- amorphous Si3N4 with 4.3 NH2 and 4.3 NH per nm², reaction GeH4 → GeH3* + H* (with the H going to the surface's N, opening one of the surface's Si-N bonds), 1.16 nm² cell: ωB97M-V//r²SCAN+rVV10 (remark: not checked against measurements; its edge-sharing tetrahedra may be unusually reactive; one patch of a glass that a learned potential made; the slab has a lower form) energy change of reaction from isolated reactants to adsorbed products 0.05 eV
- the reaction RuH2(PF3)3* → RuH2(PF3)2* + PF3* on Ru(0001): r²SCAN+rVV10//rev-vdW-DF2 (remark: this method puts whole depositions too far uphill; a ligand is bound by another atom than usual) reaction energy relative to isolated adsorbed species, without coadsorbate interactions -0.46 eV
- the reaction TiF3* → TiF2* + F* on N/Ti-terminated TiN(100): RPBE//rev-vdW-DF2 (remark: this method puts whole depositions too far uphill) reaction energy relative to isolated adsorbed species, without coadsorbate interactions 0.45 eV
- methyl-terminated amorphous SiO2 with residual OH (2.8 Si-CH3 and 1.4 OH per nm²), a model of SiOCH, reaction O-H* + WCl5 → O-WCl4* + HCl, 1.45 nm² cell: HSE06-D3(BJ)//r²SCAN+rVV10 (remark: not checked against measurements; one patch of a glass that a learned potential made; the slab may have a lower form) energy change of reaction from isolated reactants to adsorbed products -0.78 eV, net reaction energy with reactants and products at infinite separation -0.62 eV, desorption energy E_des of the gas-phase product 0.16 eV
- the reaction Mo(acac)2* + O* → Mo(acac)* + CH3C(O)2CHC(CH3)O* on Mo(110), acac: acetylacetonate: r²SCAN+rVV10//rev-vdW-DF2 (remark: this method puts whole depositions too far uphill) reaction energy relative to isolated adsorbed species, without coadsorbate interactions 1.69 eV
- the reaction MoOBr* → MoBr* + O* on Si-terminated tetragonal MoSi2(112): r²SCAN+rVV10//rev-vdW-DF2 (remark: this method puts whole depositions too far uphill) reaction energy relative to isolated adsorbed species, without coadsorbate interactions 0.00 eV
- the reaction Cu(hfac)* + H* → Cu* + Hhfac* on Cu(111), Hhfac: hexafluoroacetylacetone (enol), hfac: hexafluoroacetylacetonate: r²SCAN+rVV10//rev-vdW-DF2 (remark: this method puts whole depositions too far uphill) reaction energy relative to isolated adsorbed species, without coadsorbate interactions 1.10 eV
- elementary step cyclo[CCHCHCHCHCH]* → cyclo[CCCHCHCHCH]* + H* on the Rh(111) surface: rev-vdW-DF2 (remark: not checked against measurements) reaction energy relative to isolated adsorbed species, without coadsorbate interactions 0.38 eV
- the reaction cyclo[C(CH2CH3)(SiI2)CHCHCHCH]* → (EtCp)* + SiI2* on Ni-terminated δ-Ni2Si(100) (axes b < a < c): rev-vdW-DF2 (remark: not checked against measurements; a bond is so stretched that an adsorbate may be little more than its pieces) reaction energy relative to isolated adsorbed species, without coadsorbate interactions -0.63 eV
- reaction SiCl2I* → SiClI* + Cl* on Si-terminated ZrSi2(021) (axes c < a < b): RPBE//rev-vdW-DF2 (remark: not checked against measurements) reaction energy relative to isolated adsorbed species, without coadsorbate interactions -0.74 eV
- elementary step CHNH* + * → CH* + NH* on W(110): r²SCAN+rVV10//rev-vdW-DF2 (remark: not checked against measurements) reaction energy relative to isolated adsorbed species, without coadsorbate interactions -1.49 eV
- the reaction IrCl(CO)3* + SiH3* → Ir(CO)3* + SiH3Cl* on Ir(111): rev-vdW-DF2 (remark: this method puts whole depositions too far uphill) reaction energy relative to isolated adsorbed species, without coadsorbate interactions 0.70 eV
- Al3O3N glass, reaction Al-O + H2O → Al-OH + H-O of one molecule with one Al-O bond, at one 1.84 Å bond picked as typical, with the attacked Al bonded to 3 O and 1 N, and the leaving O to 3 Al at angles of 112° and 141° to the bond: r²SCAN on r²SCAN+rVV10 geometries (remark: the same calculation in r2SCAN+rVV10 missed its lab check on reaction energies; a learned potential made the glass; other bonds change too; the search is unsure in glasses with a metal; the molecule falls apart with no barrier) net reaction energy E_rxn (reference: molecule in vacuum and empty glass matrix, negative values favorable) 0.92 eV
- anatase TiO2(001) ALD starting surface with 4.7 terminal hydroxyls (OH) per nm², reaction O-H* + SiMe3(NMe2) → O-SiMe3* + HNMe2 (first ligand exchange), 1.28 nm² cell: rev-vdW-DF2//r²SCAN+rVV10 (remark: not checked against measurements) net reaction energy including product desorption, from separated reactants to separated products -0.97 eV, pre-desorption reaction energy, from separated reactants to adsorbed products -1.33 eV, desorption energy E_des (gaseous product) 0.36 eV
- a-Ta2O5 (4.7 OH/nm²), reaction Ru(tmm)(CO)3 → Ru(tmm)(CO)2* + CO (Ru(tmm)(CO)3 = tricarbonyl(trimethylenemethane)ruthenium) at a full inhibitor layer of acetylacetone (enol) (bound by Hacac + OH* → C5H7O2* + H2O; 3.1 per nm²), less one molecule per cell,, 1.27 nm² cell: HSE06-D3(BJ)//r²SCAN+rVV10 (remark: not checked against measurements; one patch of a glass that a learned potential made; the slab has a lower form) energy change of reaction from isolated reactants to adsorbed products 0.35 eV, net reaction energy with reactants and products at infinite separation 0.53 eV
- bilayer-stepped 4H-SiC(000-1), otherwise H-saturated, reaction PH2* → PH* + H* (decomposition of an adsorbed fragment; the group's H moves to a surface Si atom that is two bonds from its site) at two neighbouring atoms of a step's edge (Si-PH2 and bare Si), 2.62 nm² cell: r²SCAN+rVV10 (remark: not checked against measurements) energy of reaction -0.29 eV